Calculated properties

| Compound | Symmetry | Method | Result |
|---|---|---|---|
| Ag2CrF6 | P42/mnm | r²SCAN+U | on-site magnetic moment m_Ag -0.27 Bohr magnetons; on-site magnetic moment m_Cr 2.26 Bohr magnetons |
| RbBa2AcF8 | I-4m2 | r2SCAN | main component Vzz of the EFG tensor at F 1.20 ×10²¹ V/m²; ηQ(F) 0.74 |
| ferroelectric Sn2P2S6 | - | r²SCAN shifted to the HSE06 gap | direct-transition absorption onset at α = 1 × 10⁴ cm⁻¹ 3.00 eV; calculated excess of the optical onset over the energy gap 0.18 eV; direct-transition absorption onset at α = 10 × 10⁴ cm⁻¹ 3.23 eV; α_dir(589 nm) 0.00 per μm; η_max of an ideal 0.5 μm thick solar cell (direct transitions only) 4.6 % |
| LiNd2OsO6 | P21/c | r2SCAN | average Bader volume of Li 2.9 Å3; average Bader volume of Nd 15.9 Å3; average Bader volume of Os 10.4 Å3; average Bader volume of O 12.7 Å3 |